Relaxed structures from a DFT study of Ar at the Σ11 (332)[1-10] symmetric tilt grain boundary in bcc Mo

They can include metastable forms and reference structures, such as a clean host or a free molecule. Learned potentials proposed many of the starting structures, and made any amorphous part.

A periodic cell (ArMo151), relaxed in r2SCAN with the first 24 atoms held:
152
Lattice="8.9117 5.225 0 -8.9117 5.225 0 0 0 25.9668" pbc="T T T"
Mo 0 1.098 0.653
Mo -4.456 6.323 0.653
Mo 0 6.323 0.653
Mo 4.456 6.323 0.653
Mo -6.684 4.911 0.96
Mo -2.228 4.911 0.96
Mo 2.228 4.911 0.96
Mo 6.684 4.911 0.96
Mo -4.456 3.46 1.868
Mo 0 3.46 1.868
Mo 4.456 3.46 1.868
Mo 0 8.685 1.868
Mo 0 0.848 24.099
Mo -4.456 6.073 24.099
Mo 0 6.073 24.099
Mo 4.456 6.073 24.099
Mo -2.228 2.299 25.007
Mo 2.228 2.299 25.007
Mo -2.228 7.524 25.007
Mo 2.228 7.524 25.007
Mo -4.456 3.711 25.314
Mo 0 3.711 25.314
Mo 4.456 3.711 25.314
Mo 0 8.936 25.314
Mo -2.229 2.024 2.445
Mo 2.228 2.025 2.448
Mo -2.229 7.246 2.446
Mo 2.227 7.25 2.449
Mo 0.001 0.581 3.144
Mo -4.457 5.805 3.143
Mo 0.002 5.805 3.144
Mo 4.455 5.805 3.143
Mo -6.683 4.393 3.775
Mo -2.227 4.392 3.777
Mo 2.227 4.393 3.775
Mo 6.686 4.394 3.775
Mo -4.454 2.959 4.484
Mo -0.003 2.959 4.484
Mo 4.461 2.963 4.486
Mo -0.007 8.188 4.485
Mo -2.227 1.529 5.127
Mo 2.229 1.536 5.131
Mo -2.226 6.76 5.131
Mo 2.232 6.761 5.131
Mo 0.005 0.104 5.808
Mo -4.46 5.33 5.805
Mo 0.007 5.329 5.807
Mo 4.455 5.329 5.807
Mo -2.225 3.905 6.48
Mo 2.226 3.897 6.474
Mo -2.226 9.127 6.496
Mo 2.231 9.121 6.472
Mo 0 2.475 7.148
Mo -4.463 7.696 7.142
Mo 0.015 7.695 7.141
Mo 4.463 7.702 7.149
Mo -6.689 6.261 7.836
Mo -2.227 6.261 7.816
Mo 2.24 6.261 7.835
Mo 6.686 6.272 7.82
Mo -4.478 4.841 8.472
Mo 0.029 4.841 8.474
Mo 4.443 4.848 8.467
Mo 0.021 10.072 8.466
Mo -2.223 8.643 9.141
Mo -2.223 3.425 9.173
Mo 2.21 3.391 9.186
Mo 2.255 8.615 9.186
Mo 0.002 2.009 9.824
Mo -4.463 7.224 9.78
Mo 0.013 7.224 9.777
Mo 4.464 7.233 9.823
Mo -2.225 5.724 10.433
Mo 6.689 5.797 10.458
Mo -6.693 5.759 10.574
Mo 2.247 5.758 10.575
Mo 4.397 4.358 11.034
Mo 0.07 9.583 11.033
Mo -4.441 4.355 11.091
Mo -0.006 4.356 11.09
Mo -2.224 2.957 12.021
Mo 2.213 2.805 12.106
Mo 2.25 8.033 12.097
Mo -0.088 1.468 12.33
Mo 4.55 6.696 12.331
Mo -4.411 6.753 12.319
Mo -0.037 6.752 12.316
Ar -2.224 8.107 12.342
Mo -4.501 4.166 13.622
Mo 0.047 4.168 13.621
Mo 4.394 4.195 13.656
Mo 0.064 9.42 13.657
Mo -6.706 5.603 13.995
Mo 2.252 5.602 13.995
Mo -2.227 5.468 14.05
Mo 6.684 5.668 14.127
Mo 0.019 1.829 14.853
Mo -4.465 7.029 14.876
Mo 0.01 7.029 14.876
Mo 4.437 7.052 14.854
Mo -2.227 3.253 15.432
Mo 2.229 3.223 15.473
Mo 2.229 8.447 15.472
Mo -2.226 8.452 15.497
Mo -4.471 4.667 16.151
Mo 0.018 4.667 16.15
Mo 4.445 4.67 16.159
Mo 0.013 9.896 16.158
Mo -6.687 6.075 16.795
Mo -2.228 6.071 16.791
Mo 2.231 6.076 16.797
Mo 6.683 6.084 16.796
Mo -0.001 2.285 17.488
Mo -4.46 7.503 17.499
Mo 0.006 7.503 17.497
Mo 4.461 7.511 17.489
Mo -2.228 3.706 18.139
Mo -2.228 8.928 18.126
Mo 2.227 3.7 18.152
Mo 2.227 8.925 18.152
Mo -4.458 5.127 18.819
Mo 0.002 5.127 18.819
Mo 4.454 5.129 18.823
Mo 0.004 10.354 18.822
Mo -2.228 1.324 19.491
Mo 2.226 1.327 19.491
Mo -2.228 6.548 19.491
Mo 2.23 6.551 19.491
Mo -0.004 2.75 20.161
Mo -4.453 2.751 20.16
Mo 4.46 2.751 20.158
Mo -0.005 7.976 20.158
Mo -6.684 4.175 20.84
Mo -2.228 4.176 20.837
Mo 2.227 4.175 20.84
Mo 6.685 4.175 20.84
Mo 0 0.371 21.484
Mo -4.459 5.596 21.484
Mo 0 5.596 21.484
Mo 4.453 5.596 21.484
Mo -2.228 1.8 22.189
Mo 2.229 1.799 22.19
Mo -2.228 7.023 22.191
Mo 2.228 7.025 22.19
Mo -4.456 3.206 22.824
Mo -0.002 3.206 22.824
Mo 4.455 3.205 22.826
Mo 0 8.429 22.826
Mo -6.685 4.649 23.521
Mo 2.227 4.649 23.52
Mo -2.228 4.651 23.519
Mo 6.683 4.65 23.517

A periodic cell (ArMo151), relaxed in r2SCAN with the first 24 atoms held:
152
Lattice="8.9117 5.225 0 -8.9117 5.225 0 0 0 25.9668" pbc="T T T"
Mo 0 1.098 0.653
Mo -4.456 6.323 0.653
Mo 0 6.323 0.653
Mo 4.456 6.323 0.653
Mo -6.684 4.911 0.96
Mo -2.228 4.911 0.96
Mo 2.228 4.911 0.96
Mo 6.684 4.911 0.96
Mo -4.456 3.46 1.868
Mo 0 3.46 1.868
Mo 4.456 3.46 1.868
Mo 0 8.685 1.868
Mo 0 0.848 24.099
Mo -4.456 6.073 24.099
Mo 0 6.073 24.099
Mo 4.456 6.073 24.099
Mo -2.228 2.299 25.007
Mo 2.228 2.299 25.007
Mo -2.228 7.524 25.007
Mo 2.228 7.524 25.007
Mo -4.456 3.711 25.314
Mo 0 3.711 25.314
Mo 4.456 3.711 25.314
Mo 0 8.936 25.314
Mo -2.228 2.014 2.446
Mo 2.227 2.013 2.446
Mo -2.228 7.242 2.437
Mo 2.226 7.241 2.445
Mo -0.003 0.573 3.146
Mo -4.451 5.799 3.149
Mo -0.006 5.8 3.149
Mo 4.457 5.797 3.146
Mo -6.685 4.382 3.777
Mo -2.228 4.38 3.78
Mo 2.232 4.382 3.776
Mo 6.683 4.373 3.777
Mo -4.458 2.948 4.483
Mo 0 2.948 4.484
Mo 4.457 2.945 4.483
Mo -0.002 8.171 4.484
Mo -2.226 1.523 5.139
Mo 2.228 1.517 5.128
Mo 2.23 6.742 5.127
Mo -2.227 6.742 5.154
Mo -0.005 0.088 5.807
Mo -4.463 5.308 5.803
Mo 0.01 5.308 5.802
Mo 4.463 5.313 5.808
Mo -2.228 3.877 6.479
Mo 2.237 3.873 6.482
Mo -2.227 9.107 6.478
Mo 2.221 9.098 6.483
Mo 0.022 2.448 7.144
Mo -4.454 7.674 7.14
Mo 0.004 7.676 7.139
Mo 4.437 7.672 7.143
Mo -6.698 6.226 7.826
Mo -2.226 6.247 7.821
Mo 2.246 6.225 7.826
Mo 6.686 6.263 7.838
Mo -4.46 4.828 8.448
Mo 0.008 4.829 8.442
Mo 4.472 4.827 8.48
Mo -0.01 10.055 8.48
Mo -2.228 3.336 9.109
Mo 2.265 3.35 9.181
Mo -2.225 8.619 9.163
Mo 2.198 8.578 9.181
Mo -0.006 1.963 9.815
Mo -4.496 7.195 9.782
Mo 0.047 7.199 9.78
Mo 4.466 7.187 9.816
Mo -6.697 5.719 10.538
Mo 2.245 5.72 10.533
Mo 6.686 5.731 10.601
Mo -4.549 4.273 11.03
Mo 0.101 4.272 11.026
Mo 4.493 4.27 11.04
Ar -2.219 5.406 11.008
Mo -0.031 9.495 11.038
Mo 2.247 2.872 12.073
Mo 2.214 8.095 12.087
Mo 0.028 1.442 12.322
Mo -4.474 6.715 12.333
Mo 0.014 6.715 12.329
Mo 4.428 6.666 12.323
Mo -2.225 2.74 12.718
Mo -2.227 8.15 12.759
Mo -4.418 4.193 13.615
Mo -0.034 4.194 13.613
Mo 4.453 4.22 13.602
Mo 0.008 9.446 13.6
Mo -6.67 5.614 14.034
Mo 2.218 5.613 14.034
Mo 6.686 5.691 14.073
Mo -2.225 5.672 14.16
Mo 0.028 1.85 14.844
Mo -4.48 7.083 14.837
Mo 0.028 7.082 14.832
Mo 4.434 7.076 14.846
Mo 2.224 3.264 15.438
Mo 2.236 8.488 15.438
Mo -2.225 3.25 15.488
Mo -2.225 8.494 15.476
Mo -4.459 4.694 16.162
Mo 0.009 4.692 16.161
Mo 4.457 4.701 16.154
Mo 0.005 9.924 16.153
Mo -6.681 6.102 16.801
Mo -2.225 6.107 16.788
Mo 2.227 6.101 16.8
Mo 6.687 6.108 16.8
Mo 0.009 2.308 17.49
Mo -4.46 7.535 17.49
Mo 0.01 7.535 17.488
Mo 4.452 7.533 17.491
Mo 2.231 3.729 18.143
Mo 2.229 8.953 18.143
Mo -2.227 3.722 18.157
Mo -2.227 8.946 18.152
Mo 4.46 5.15 18.823
Mo -4.449 5.151 18.82
Mo -0.003 5.152 18.821
Mo 0 10.374 18.823
Mo -2.226 1.349 19.495
Mo 2.228 1.345 19.493
Mo -2.226 6.576 19.498
Mo 2.227 6.57 19.493
Mo -4.461 2.765 20.161
Mo 0.006 2.766 20.16
Mo 4.45 2.766 20.161
Mo 0.006 7.991 20.16
Mo -6.682 4.19 20.835
Mo -2.228 4.191 20.842
Mo 2.229 4.19 20.835
Mo 6.684 4.193 20.841
Mo -0.001 0.381 21.484
Mo -4.457 5.606 21.486
Mo -0.001 5.605 21.487
Mo 4.455 5.606 21.484
Mo -2.227 1.812 22.191
Mo 2.228 1.808 22.191
Mo -2.227 7.037 22.188
Mo 2.227 7.033 22.192
Mo -4.458 3.212 22.825
Mo 0.001 3.212 22.824
Mo 4.454 3.212 22.824
Mo 0 8.437 22.824
Mo -6.685 4.654 23.52
Mo -2.229 4.655 23.523
Mo 2.228 4.654 23.52
Mo 6.683 4.655 23.52

A periodic cell (ArMo151), relaxed in r2SCAN with the first 24 atoms held:
152
Lattice="8.9117 5.225 0 -8.9117 5.225 0 0 0 25.9668" pbc="T T T"
Mo 0 1.098 0.653
Mo -4.456 6.323 0.653
Mo 0 6.323 0.653
Mo 4.456 6.323 0.653
Mo -6.684 4.911 0.96
Mo -2.228 4.911 0.96
Mo 2.228 4.911 0.96
Mo 6.684 4.911 0.96
Mo -4.456 3.46 1.868
Mo 0 3.46 1.868
Mo 4.456 3.46 1.868
Mo 0 8.685 1.868
Mo 0 0.848 24.099
Mo -4.456 6.073 24.099
Mo 0 6.073 24.099
Mo 4.456 6.073 24.099
Mo -2.228 2.299 25.007
Mo 2.228 2.299 25.007
Mo -2.228 7.524 25.007
Mo 2.228 7.524 25.007
Mo -4.456 3.711 25.314
Mo 0 3.711 25.314
Mo 4.456 3.711 25.314
Mo 0 8.936 25.314
Mo 2.228 2.022 2.442
Mo -2.227 7.247 2.443
Mo 2.227 7.246 2.447
Mo -2.227 2.026 2.453
Mo 0.004 0.578 3.144
Mo -4.454 5.805 3.148
Mo 0.002 5.804 3.145
Mo 4.458 5.804 3.142
Mo -6.68 4.391 3.78
Mo -2.226 4.392 3.777
Mo 2.236 4.393 3.784
Mo 6.681 4.394 3.777
Mo -4.457 2.954 4.486
Mo 0.006 2.959 4.486
Mo 4.455 2.956 4.487
Mo 0.004 8.182 4.485
Mo -2.221 1.532 5.13
Mo 2.23 1.532 5.133
Mo -2.222 6.76 5.132
Mo 2.231 6.753 5.135
Mo 0.002 0.099 5.807
Mo -4.451 5.329 5.812
Mo 0.006 5.322 5.808
Mo 4.46 5.324 5.827
Mo -2.227 3.911 6.478
Mo 2.233 3.897 6.486
Mo -2.22 9.118 6.477
Mo 2.24 9.127 6.48
Mo -4.46 7.69 7.146
Mo 0.019 7.687 7.144
Mo 4.459 7.696 7.142
Mo 0.017 2.474 7.154
Mo -6.692 6.259 7.83
Mo -2.209 6.261 7.822
Mo 2.23 6.257 7.837
Mo 6.697 6.294 7.818
Mo 0.009 4.833 8.482
Mo 4.452 4.846 8.45
Mo -4.453 4.858 8.484
Mo 0.024 10.059 8.467
Mo -2.194 8.619 9.077
Mo -2.206 3.438 9.166
Mo 2.265 3.414 9.207
Mo 2.223 8.635 9.184
Mo 0.037 1.995 9.818
Mo -4.482 7.165 9.764
Mo 0.03 7.194 9.806
Mo 4.42 7.234 9.791
Mo 6.74 5.926 10.4
Mo -6.706 5.714 10.599
Mo -2.225 5.804 10.562
Mo 2.214 5.764 10.555
Mo -4.446 4.274 11.036
Mo -0.026 9.517 11.032
Mo 0.024 4.294 11.072
Ar 5.189 4.182 11.294
Mo -2.255 2.927 12.072
Mo -0.066 1.447 12.326
Mo -4.463 6.547 12.305
Mo -0.005 6.67 12.305
Mo 4.469 6.677 12.286
Mo 2.156 2.739 12.55
Mo 2.274 8.031 12.498
Mo -2.156 7.907 12.795
Mo 4.359 4.129 13.603
Mo -4.481 4.192 13.597
Mo 0.01 4.182 13.611
Mo 0.005 9.416 13.591
Mo 2.229 5.618 14.044
Mo -6.711 5.621 14.08
Mo -2.219 5.585 14.076
Mo 6.686 5.62 14.098
Mo -0.005 1.827 14.84
Mo -4.474 7.05 14.841
Mo 0.017 7.047 14.844
Mo 4.452 7.054 14.789
Mo -2.24 3.231 15.438
Mo 2.219 3.227 15.468
Mo -2.234 8.448 15.464
Mo 2.224 8.457 15.458
Mo -4.46 4.667 16.148
Mo 4.444 4.679 16.139
Mo 0.004 4.673 16.154
Mo -0.001 9.891 16.159
Mo -6.692 6.082 16.8
Mo -2.231 6.075 16.797
Mo 2.233 6.083 16.791
Mo 6.674 6.082 16.783
Mo -0.006 2.285 17.487
Mo -4.458 7.51 17.482
Mo -0.003 7.512 17.489
Mo 4.453 7.508 17.479
Mo -2.232 3.703 18.14
Mo 2.228 3.708 18.147
Mo -2.236 8.934 18.145
Mo 2.225 8.929 18.146
Mo -4.459 5.13 18.821
Mo -0.001 5.13 18.819
Mo 4.454 5.133 18.823
Mo -0.003 10.359 18.82
Mo -2.232 1.334 19.489
Mo 2.224 1.332 19.491
Mo -2.232 6.554 19.493
Mo 2.227 6.558 19.492
Mo -4.456 2.754 20.155
Mo -0.006 2.752 20.157
Mo 4.453 2.751 20.159
Mo -0.003 7.975 20.158
Mo -6.687 4.179 20.838
Mo -2.23 4.18 20.837
Mo 2.224 4.178 20.837
Mo 6.683 4.178 20.834
Mo -0.003 0.372 21.484
Mo -4.46 5.596 21.482
Mo -0.003 5.598 21.482
Mo 4.452 5.596 21.483
Mo -2.23 1.8 22.187
Mo 2.225 1.801 22.188
Mo -2.229 7.028 22.19
Mo 2.228 7.027 22.188
Mo -4.458 3.206 22.823
Mo -0.003 3.207 22.823
Mo 4.455 3.207 22.822
Mo -0.002 8.432 22.824
Mo -6.686 4.65 23.519
Mo -2.229 4.65 23.517
Mo 2.226 4.651 23.519
Mo 6.682 4.651 23.522

A periodic cell (ArMo151), relaxed in r2SCAN with the first 24 atoms held:
152
Lattice="8.9117 5.225 0 -8.9117 5.225 0 0 0 25.9668" pbc="T T T"
Mo 0 1.098 0.653
Mo -4.456 6.323 0.653
Mo 0 6.323 0.653
Mo 4.456 6.323 0.653
Mo -6.684 4.911 0.96
Mo -2.228 4.911 0.96
Mo 2.228 4.911 0.96
Mo 6.684 4.911 0.96
Mo -4.456 3.46 1.868
Mo 0 3.46 1.868
Mo 4.456 3.46 1.868
Mo 0 8.685 1.868
Mo 0 0.848 24.099
Mo -4.456 6.073 24.099
Mo 0 6.073 24.099
Mo 4.456 6.073 24.099
Mo -2.228 2.299 25.007
Mo 2.228 2.299 25.007
Mo -2.228 7.524 25.007
Mo 2.228 7.524 25.007
Mo -4.456 3.711 25.314
Mo 0 3.711 25.314
Mo 4.456 3.711 25.314
Mo 0 8.936 25.314
Mo -2.23 2.036 2.45
Mo 2.226 2.036 2.449
Mo -2.229 7.261 2.445
Mo 2.226 7.262 2.449
Mo -0.003 0.596 3.144
Mo -4.458 5.819 3.142
Mo -0.005 5.821 3.146
Mo 4.454 5.821 3.144
Mo -6.687 4.416 3.774
Mo -2.231 4.417 3.777
Mo 2.225 4.418 3.78
Mo 6.682 4.416 3.778
Mo -4.46 2.986 4.487
Mo -0.005 2.985 4.483
Mo 4.453 2.987 4.478
Mo -0.006 8.211 4.484
Mo -2.232 1.567 5.132
Mo 2.233 1.572 5.133
Mo -2.237 6.796 5.138
Mo 2.225 6.791 5.13
Mo -0.004 0.141 5.811
Mo -4.461 5.365 5.812
Mo -0.005 5.367 5.81
Mo 4.452 5.359 5.811
Mo -6.689 3.944 6.473
Mo -2.229 3.945 6.476
Mo 2.224 3.944 6.48
Mo 6.678 3.942 6.482
Mo -0.001 2.52 7.147
Mo -0.007 7.744 7.148
Mo -4.457 7.745 7.177
Mo 4.453 7.746 7.154
Mo -6.689 6.316 7.828
Mo -2.236 6.317 7.829
Mo 2.228 6.332 7.825
Mo 6.676 6.322 7.827
Mo -4.45 4.899 8.471
Mo -0.01 4.907 8.478
Mo 4.453 4.901 8.481
Mo -0.014 10.118 8.473
Mo -2.225 3.467 9.168
Mo 2.225 3.495 9.175
Mo -2.23 8.699 9.188
Mo 2.216 8.697 9.164
Mo -0.015 2.061 9.811
Mo -4.43 7.297 9.809
Mo -0.014 7.287 9.822
Mo 4.459 7.304 9.829
Mo -6.715 5.824 10.409
Mo 6.693 5.848 10.517
Mo -2.265 5.862 10.538
Mo 2.211 5.89 10.507
Mo -4.425 4.38 11.073
Mo -0.054 4.45 11.102
Mo 4.5 4.461 11.115
Mo -0.017 9.647 11.112
Mo 2.13 3.287 11.839
Mo -2.2 2.959 11.997
Mo -2.209 8.193 12.019
Mo 2.22 8.227 11.989
Mo 0.028 1.567 12.329
Mo -0.02 6.791 12.342
Mo 4.447 6.779 12.337
Ar -5.275 6.587 12.531
Mo 0.023 4.118 13.623
Mo 4.469 4.126 13.628
Mo 0.001 9.35 13.636
Mo -4.433 3.98 13.655
Mo -2.187 5.463 13.91
Mo 6.669 5.52 13.936
Mo 2.257 5.529 13.97
Mo -6.767 5.404 14.166
Mo -0.007 1.732 14.88
Mo -4.359 6.92 14.873
Mo 4.472 6.949 14.887
Mo 0.008 6.952 14.872
Mo -2.205 3.149 15.448
Mo 2.248 3.149 15.433
Mo -2.222 8.37 15.42
Mo 2.223 8.373 15.471
Mo 0.009 4.603 16.141
Mo 4.467 4.595 16.131
Mo -4.423 4.6 16.164
Mo -0.024 9.816 16.171
Mo -6.675 6.002 16.785
Mo -2.207 6.003 16.782
Mo 2.238 6.003 16.784
Mo 6.683 6.008 16.787
Mo 0.01 2.22 17.49
Mo 0.001 7.447 17.49
Mo 4.463 7.445 17.492
Mo -4.439 7.452 17.464
Mo -2.213 3.646 18.142
Mo 2.235 3.644 18.121
Mo -2.229 8.867 18.139
Mo 2.232 8.868 18.141
Mo -4.447 5.078 18.811
Mo 0.006 5.075 18.814
Mo 4.463 5.071 18.814
Mo 0.005 10.304 18.819
Mo -6.672 6.508 19.485
Mo -2.226 6.508 19.483
Mo 2.232 6.502 19.485
Mo 6.689 6.506 19.485
Mo -4.451 2.71 20.159
Mo 0.009 2.713 20.157
Mo 4.456 2.711 20.158
Mo 0.003 7.936 20.157
Mo -6.679 4.141 20.835
Mo -2.223 4.142 20.834
Mo 2.232 4.142 20.832
Mo 6.689 4.142 20.834
Mo 0.001 0.343 21.483
Mo -4.452 5.566 21.482
Mo 0.001 5.569 21.479
Mo 4.459 5.569 21.481
Mo -2.224 1.777 22.188
Mo 2.23 1.776 22.186
Mo -2.224 7.002 22.187
Mo 2.23 7.002 22.188
Mo -4.453 3.19 22.821
Mo 0.002 3.191 22.821
Mo 4.458 3.189 22.819
Mo 0.001 8.415 22.822
Mo -6.684 4.637 23.518
Mo -2.226 4.636 23.519
Mo 2.229 4.637 23.517
Mo 6.683 4.635 23.52

A periodic cell (ArMo152), relaxed in r2SCAN with the first 24 atoms held:
153
Lattice="8.9117 5.225 0 -8.9117 5.225 0 0 0 25.9668" pbc="T T T"
Mo 0 1.098 0.653
Mo -4.456 6.323 0.653
Mo 0 6.323 0.653
Mo 4.456 6.323 0.653
Mo -6.684 4.911 0.96
Mo -2.228 4.911 0.96
Mo 2.228 4.911 0.96
Mo 6.684 4.911 0.96
Mo -4.456 3.46 1.868
Mo 0 3.46 1.868
Mo 4.456 3.46 1.868
Mo 0 8.685 1.868
Mo 0 0.848 24.099
Mo -4.456 6.073 24.099
Mo 0 6.073 24.099
Mo 4.456 6.073 24.099
Mo -2.228 2.299 25.007
Mo 2.228 2.299 25.007
Mo -2.228 7.524 25.007
Mo 2.228 7.524 25.007
Mo -4.456 3.711 25.314
Mo 0 3.711 25.314
Mo 4.456 3.711 25.314
Mo 0 8.936 25.314
Mo -2.228 2.028 2.436
Mo 2.227 2.027 2.436
Mo -2.228 7.252 2.436
Mo 2.227 7.253 2.432
Mo -0.002 0.585 3.129
Mo -4.454 5.81 3.13
Mo -0.001 5.81 3.132
Mo 4.458 5.811 3.133
Mo -6.683 4.4 3.758
Mo -2.23 4.4 3.759
Mo 2.229 4.403 3.759
Mo 6.685 4.4 3.758
Mo -4.457 2.968 4.466
Mo 0.003 2.97 4.469
Mo 4.451 2.969 4.469
Mo 0 8.193 4.467
Mo -2.225 1.547 5.112
Mo 2.229 1.549 5.104
Mo -2.226 6.771 5.111
Mo 2.229 6.764 5.103
Mo -0.004 0.118 5.782
Mo -4.449 5.343 5.784
Mo -0.003 5.337 5.779
Mo 4.463 5.338 5.781
Mo -6.681 3.918 6.439
Mo -2.221 3.912 6.445
Mo -2.232 9.136 6.445
Mo 2.232 3.913 6.468
Mo 0.001 2.492 7.125
Mo -4.448 7.715 7.125
Mo 0.005 7.715 7.118
Mo 4.458 7.716 7.118
Mo -6.682 6.284 7.773
Mo -2.212 6.277 7.796
Mo 2.23 6.29 7.764
Mo 6.677 6.279 7.797
Mo -4.416 4.855 8.43
Mo 0.001 4.868 8.434
Mo 4.463 4.868 8.434
Mo -0.03 10.08 8.427
Mo -2.244 3.414 9.138
Mo -2.201 8.638 9.138
Mo 2.235 8.67 9.105
Mo 2.234 3.432 9.178
Mo -0.034 2.025 9.755
Mo -4.411 7.25 9.754
Mo -0.001 7.251 9.793
Mo 4.467 7.253 9.794
Mo -6.679 5.718 10.263
Mo 2.234 5.874 10.369
Mo -2.192 5.787 10.505
Mo 6.659 5.789 10.504
Mo -0.084 4.354 11.031
Mo 4.552 4.355 11.032
Mo -4.449 4.357 11.08
Mo 0.006 9.579 11.077
Mo -2.305 2.923 12.012
Mo -2.138 8.152 12.004
Mo 2.233 8.269 11.963
Mo -0.247 1.519 12.349
Mo 2.232 4.144 12.299
Mo 0.142 6.703 12.33
Mo 4.321 6.702 12.33
Mo -4.203 6.751 12.347
Ar 2.231 1.71 12.351
Mo -4.473 4.165 13.642
Mo 0.019 9.389 13.643
Mo -0.05 4.157 13.653
Mo 4.512 4.158 13.654
Mo -2.224 5.571 13.989
Mo 6.683 5.574 13.993
Mo -6.684 5.473 14.316
Mo 2.229 5.725 14.257
Mo -0.02 1.804 14.945
Mo -4.436 7.028 14.944
Mo -0.046 7.039 14.876
Mo 4.504 7.041 14.877
Mo -2.218 3.207 15.487
Mo 2.23 3.223 15.497
Mo -2.236 8.43 15.487
Mo 2.23 8.447 15.536
Mo -4.411 4.642 16.199
Mo -0.008 4.67 16.195
Mo 4.466 4.669 16.194
Mo -0.041 9.867 16.201
Mo -2.223 6.062 16.826
Mo 6.68 6.06 16.826
Mo -6.684 6.054 16.859
Mo 2.228 6.075 16.864
Mo 0.002 2.272 17.529
Mo -4.453 7.496 17.529
Mo -0.006 7.498 17.522
Mo 4.465 7.498 17.522
Mo -2.22 3.691 18.18
Mo 2.23 3.691 18.164
Mo -2.237 8.916 18.18
Mo 2.229 8.92 18.186
Mo -4.452 5.118 18.85
Mo -0.006 5.117 18.849
Mo 4.463 5.118 18.848
Mo -0.003 10.343 18.852
Mo -2.227 1.318 19.515
Mo 2.228 1.318 19.527
Mo -2.228 6.543 19.515
Mo 2.228 6.54 19.519
Mo -4.455 2.742 20.184
Mo 0.001 2.743 20.182
Mo 4.454 2.743 20.183
Mo -0.001 7.967 20.183
Mo -6.683 4.168 20.863
Mo -2.229 4.168 20.86
Mo 2.229 4.172 20.86
Mo 6.684 4.167 20.861
Mo -0.005 0.364 21.504
Mo -4.453 5.589 21.504
Mo -0.003 5.59 21.501
Mo 4.457 5.59 21.5
Mo -2.228 1.795 22.206
Mo 2.228 1.796 22.207
Mo -2.227 7.021 22.207
Mo 2.227 7.022 22.208
Mo -4.456 3.202 22.836
Mo -0.001 3.203 22.835
Mo 4.455 3.202 22.836
Mo -0.001 8.428 22.835
Mo -6.684 4.648 23.531
Mo -2.228 4.645 23.534
Mo 2.227 4.648 23.531
Mo 6.683 4.645 23.534
